Compound & System & Theory & Remark & Free energy of intermediate 3 with respect to the isolated reactants at 25 °C (bond not yet cleaved, metal bearing a new group other than water) [kJ mol⁻¹] & ΔG‡ of TS4 (Sn–O bond scission) measured from the separated reactants at 25 °C [kJ mol⁻¹] \\
\hline
aqueous-phase scission of the tin–oxygen bond in Sn(OH)3-OSn(OH)3 (a molecular model for SnO2) by the HF2⁻ ion & no further explicit waters, etchant at 1 mol/L, a path on which the metal first binds the new group & ωB97M-V/SMD//B3LYP-D4 & this method missed its lab check; includes the metal's uptake of water; the metal may hold too few waters; with so few waters the separated reactants lie too high, so the etchant seems too reactive; forms with a further bridge, which can be much lower, were left out & -96.9 & -54.3 \\